First-principles data

We ran r²SCAN with semicore states on an O atom (bonded to 2 In and 1 Ga at 1.85 to 2.22 Å) in amorphous In-Ga oxide (In:Ga = 3:1) (defect-free, quenched sample 5) (remark: such values missed their lab check; a learned potential made the glass) and found that its quadrupole coupling C_Q of ¹⁷O is 5.64 MHz.
When tetragonal Hf0.5Zr0.5O2:Mg,Ta (P42/nmc, 3.12% Mg and 6.25% Ta relative to all cations) (fully relaxed Zr15Hf14Ta2MgO64 supercell, one special quasi-random structure) is calculated with r²SCAN (remark: the same calculation in r2SCAN+rVV10 missed its lab check; the tetragonal cell is distorted, and is tetragonal only on average), the energy relative to the polar Pca21 phase is 46.9 meV per formula unit.
We ran r²SCAN on a Ga dangling bond with two Sb and one O back-bond near the Al2O3/Ga-terminated GaSb(001) interface (0.2 Å into the GaSb from interface 1, the upper cation-terminated (001) face of GaSb against Al2O3, total charge 0, reaction: Ga• + H2O → Ga-OH + H) (remark: one path at one site in one model; more than one step, with one saddle converged; the released atom ends up bonded, not free; the products have a lower arrangement; not checked against measurements) and found that its reverse barrier is 0.86 eV.
We ran r²SCAN on diffusive transport of nitrogen along the Σ5[001](210) symmetric tilt GB in molybdenum (bcc) (remark: this method missed its lab check) and found that its migration barrier of the interstitial N (along [1-20]) is 1.75 eV.
When a Ga atom (bonded to 5 O; 3.83 Å from the defect) at interstitial H (charge +1; as a hydroxyl; nearest metals Ga at 2.3 Å, Ga at 2.5 Å, Zn at 2.6 Å, Ga at 2.6 Å and Zn at 3.1 Å) in amorphous Ga-Zn oxide (Ga:Zn = 5:1) is calculated with HSE06 on r²SCAN geometries (remark: such values missed their lab check; a learned potential made the glass), the quadrupole coupling C_Q of ⁷¹Ga is -11.7 MHz.
When polar orthorhombic (Pca21) HfO2 with Ba on 6.25% of the cation sites and compensating vacancies on 3.12% of the O sites (clamped to the polar phase's (001) plane at 0% biaxial strain, in its own lowest orientation, one quasi-random Hf30Ba2O62 cell) is calculated with LDA (remark: not checked against measurements), the energy relative to the polar Pca21 film is 0.0 meV per formula unit.
We ran LAK on r²SCAN geometries on a Zn atom (bonded to 3 O; to 4 O without the defect; 2.49 Å from the defect) at an O vacancy (charge +2; the missing O was bonded to 1 Ga and 3 Zn; nearest metals Zn at 2.5 Å, Zn at 2.7 Å, Zn at 2.8 Å, Zn at 2.9 Å and Ga at 3.0 Å) in amorphous Ga-Zn-O with Ga:Zn = 1:2 (remark: such values missed their lab check; a learned potential made the glass; includes a lasting rearrangement of the glass) and found that its quadrupole coupling C_Q of ⁶⁷Zn is 59.5 MHz.
We ran r²SCAN on interstitial O near the Ge(001)/Al2O3 interface (0.5 Å into the Ge from interface 2, the lower (001) face of Ge against Al2O3, bonded to 3 Ge at charge 0, bonded to 1 Al + 2 Ge at charge -2, Fermi level at the VBM of Ge, against O2 molecules) (remark: one site in one model; includes a wider rearrangement of the stack; the defect moves or rebonds away from this site; not converged with the cell's size; its depth differs with its charge; not checked against measurements) and found that its formation energy (charge -2) is -1.00 eV.
We ran LAK on r²SCAN geometries on an O atom (bonded to 1 Ga and 3 Zn; 2.76 Å from the defect) at interstitial H (charge -1; as a hydroxyl; nearest metals Zn at 2.3 Å, Zn at 2.3 Å, Zn at 2.4 Å, Zn at 2.6 Å and Zn at 2.9 Å) in amorphous Ga-Zn oxide (Ga:Zn = 1:5) (remark: such values missed their lab check; a learned potential made the glass; it may ionize in a larger cell; metals trap two of the electrons, and in HSE06 such forms are almost never as stable as charge +1; includes a lasting rearrangement of the glass) and found that its quadrupole coupling C_Q of ¹⁷O is -3.22 MHz.
We ran r²SCAN+rVV10 on a ferroelectric Pca2_1 HfO2(001) film sandwiched between Mo(110) electrodes under short-circuit conditions (8 cation planes thick, bcc Mo strained to fit the film, abrupt single-domain model, polarization counted from cubic fluorite, with 1/2 O removed and 1/2 N added for each outermost cation at its top interface, polarized away from the top interface) (remark: not checked against measurements; includes any change in the interface's reconstruction) and found that its energy change from the stoichiometric interface (relative to O2 and N2 at 0 K, uncorrected) is 2.15 eV per O replaced.
When crystalline InGaZnO4 (R3m) at a substitutional Pb doping level of 1.4×10²¹/cm³ (In-site fraction 11.1%) (layered Ga/Zn ordering, periodically repeated neutral impurities, r2SCAN lattice of the pure host crystal, spin-orbit coupling not included) is calculated with TASK on r²SCAN geometries (remark: not checked against measurements; one dopant per cell can't show mixed charge states), the number of free carriers per dopant in the host's bands is 0.00.
We ran PBEsol on the band of the C-H stretch of CH3 bonded to N (mixed with the antisymmetric C-H stretch of CH3 bonded to N; the higher in wavenumber of 2 such; 2 modes per cell) at the reacting site before the step N-Hf(NH2)(NMe2)2* + NH3 → N-Hf(NH2)2(NMe2)* + HNMe2 (earlier: Hf(NMe2)4 binds at N-H and loses NMe2 as HNMe2, then NH3 replaces the grafted group's NMe2 with NH2, releasing HNMe2) on β-Si3N4(0001) with 6.0 NH2 and 6.0 NH per nm² (1.5 nm² cell) and found that its mean length of the stretching bonds is 1.104 Å.
We ran PBEsol on the band of the bend of SiH bonded to Ge and two Si (2 modes per cell) beside the reacting site before the step GeH4(g) → GeH3* + H* (at two bonded surface atoms (bare Ge and bare Ge)) on otherwise hydrogen-terminated Si(110) surface (1.3 nm² supercell) and found that its harmonic wavenumber (intensity-weighted mean) is 583 cm-1.
We ran r²SCAN on a freestanding 0.67-nm-thick (100)-oriented thin film of TaC in Fm-3m (number of atomic layers N = 3) (remark: not checked against measurements) and found that its excess energy over the bulk crystal (0 K) is 0.339 eV/atom and its excess energy per nominal surface area (0 K) is 1.63 J/m².
We ran RPBE//r²SCAN+rVV10 on the etch step CCl4(g) → CCl3 (on 2 Ga) + Cl (on 1 Ga), where the CCl3 is held only through its Cl, with no bond from its C to the surface (CCl4 breaking its C-Cl bond) on bare GaN(10-10) slab (0.99 nm² supercell) (remark: not checked against measurements; a far lower form of the product probably exists; a structure isn't fully relaxed; the path was followed in a higher electronic state) and found that its reverse barrier is 0.07 eV.
When the gas-phase ligand-exchange reaction ZnCl2 + SiH2I2 → ZnClI + SiH2ClI is calculated with PBE0-D3(BJ)//ωB97X-D3(BJ) (remark: not checked against measurements), the reaction enthalpy at 298 K is -35.3 kJ/mol.
We ran rev-vdW-DF2 on a bilayer of BiTeBr (Br-Bi-Te from the bottom) on BiTeBr (Te-Bi-Br from the bottom) midway between AbC AbC and AbC BcA stacking (stacking sequence read from the bottom up, capital letters denote anions) (remark: not checked against measurements; sensitive to the choice of valence shells) and found that its energy relative to AbC AbC stacking is 20.35 meV per unit cell and its interlayer spacing between the facing atomic planes is 3.105 Å.
When an S atom (bonded to H and C, and to Al of the surface) of intact adsorbed HexSH on Al2O3 (amorphous, 7.2 surface OH per nm²) (adsorbed at an areal density of 0.45/nm²) is calculated with r²SCAN ΔSCF on r²SCAN+rVV10 geometries (remark: its lab check passed, but had no case like this; one small patch, and a learned potential made the glass; the surface is metastable, as it has a lower form), the core-level S 2p3/2 binding energy (from the vacuum level of the adsorbate-free surface, calibrated to one measured line) is 169.24 eV.
We ran LAK with a full core hole on r²SCAN geometries on an O atom (neighbours Ga at 1.83 Å (which has 4 O), In at 2.10 Å (6 O), In at 2.20 Å (6 O)) in amorphous InGaZnO_x (In/Ga/Zn molar ratio 3/2/1) (defect-free, melt-quenched sample 2, broadened by 1 eV, energy scale aligned to the experimental peak of ZnO) (remark: not checked against measurements; a learned potential made the glass) and found that its peak cross-section of the O K-edge absorption (1st of 3 peaks) is 1.01 Mb, its peak cross-section of the O K-edge absorption (2nd of 3 peaks) is 0.98 Mb and its peak cross-section of the O K-edge absorption (3rd of 3 peaks) is 0.47 Mb.
When an O atom (bonded to 1 In and 3 Zn at 1.94 to 2.10 Å) in amorphous In-Zn oxide (In:Zn = 5:1) (defect-free, quenched sample 6) is calculated with LAK on r²SCAN geometries (remark: such values missed their lab check; a learned potential made the glass), the quadrupole coupling C_Q of ¹⁷O is 1.40 MHz.
We ran r²SCAN on interstitial C near the interface of Al2O3 on 4H-SiC(0001) (0.5 Å into the amorphous Al2O3 from interface 2, the C face, (000-1), of 4H-SiC against Al2O3, bonded to 1 C + 3 Si at charge +2, bonded to 2 Al + 1 C + 1 Si at charge -4) (remark: one site in one model; one charge is only metastable; the glass itself may hold the carrier; includes a wider rearrangement of the stack; involves a charge that breaks a bond of the interface's own; the defect moves or rebonds away from this site; not converged with the cell's size; the same calculation in HSE06 missed its lab check) and found that its transition level above valence band of 4H-SiC (-3/-4) is 2.77 eV.
When C-doped cubic BN (F-43m) with 1.56% of the N sites substituted (1.3×10²¹ cm⁻³) (neutral dopants in a periodic supercell, lattice constants fixed at the undoped r2SCAN values, 3m site symmetry, without SOC) is calculated with HSE06 on r²SCAN geometries (remark: not checked against measurements; another form is close in energy, and other methods may prefer it), the share of the conduction band edge on C is 0.5 % and the spin splitting of the conduction band edge (minority minus majority) is 0.008 eV.
We ran DD-r²SCAN on C on the O site next to an O monovacancy in quartz (SiO2) in P3221 (spin state with total moment 1 μB for defect charge +1 and 2 μB for defect charge 0) (remark: the spin is unsure) and found that its transition level above valence band (+1/0) is 5.36 eV and its transition level below conduction band (+1/0) is 5.22 eV.
We ran HSE06 ΔSCF on r²SCAN+rVV10 geometries on an O atom (in C2H7O3Ti; bonded to C and Ti, and to Ti of the surface) of the adsorbed product of the step O-Ti(OMe)3* + H2O → O-Ti(OH)(OMe)2* + MeOH (earlier: Ti(OMe)4 monomer binds at O-H and loses OMe as MeOH) on OH-terminated anatase TiO2(001) (4.7 terminal OH nm⁻²) (adsorbed at an areal density of 0.78/nm²) (remark: not checked against measurements; the real surface's full reconstruction is left out; the product may have lower forms) and found that its core-level O 1s binding-energy shift (relative to O bonded to C and Ti in gaseous Ti(OMe)4) is 0.41 eV.